Calculated properties

When a neutral In-on-Mg antisite (site 4 of 4) in Sr2Mg5In3 (P-4m2) (30-atom cell) is calculated with r2SCAN meta-GGA, the mean outward shift of the defect site's first shell of neighbours is -0.034 Å and the largest shift of a host atom is 0.135 Å.